transition-state theory on r2SCAN+rVV10 gives the reaction O-H* + Hf(NMe2)4 → O-Hf(NMe2)3* + HNMe2 (Hf(NMe2)4 = tetrakis(dimethylamido)hafnium) at a full inhibitor layer of phenylphosphonic acid (bound by PhPO3H2 + OH* → PC6H5O3* + H* + H2O; 3.3 per nm²), less one molecule per cell, on amorphous HfO<sub>2</sub> with 6.7 OH/nm² (lateral cell area 1.19 nm², under 10 Pa of gas) (remark: not checked against measurements; one patch of a glass that a learned potential made; with estimated vibrations) a log10 of the prefactor of the reaction from the adsorbed state in s⁻¹ (250 °C) of 9.9 and a log10 of the rate constant of the reaction from the adsorbed state in s⁻¹ (250 °C) of 6.2.